Computed values

ordered In0.5Al0.5As0.5Sb0.5 (Pmm2), -1.2% axial strain in the [010] direction by MACE-MPA-0 (machine-learned potential) -> volume 29.0 A^3/atom
ZrTaC (P2_1/m) by r2SCAN meta-GGA -> volume 15.3 A^3/atom